1. orthorhombic TaLi2KO4 (Ama2, No. 40), gap: HSE06: the Bethe-Salpeter equation (on r²SCAN's bands) BSE binding energy of the lowest singlet exciton 1.192 eV, ΔEST 364.5 meV
2. tetragonal Ir4Fe2Mn (I4/mmm, No. 139): r2SCAN meta-GGA density 16.41 g/cm3, ΔE vs. competing phases 68 meV/atom, crystal binding energy relative to isolated atoms 6.05 eV atom⁻¹, N(EF) 0.71 per eV per atom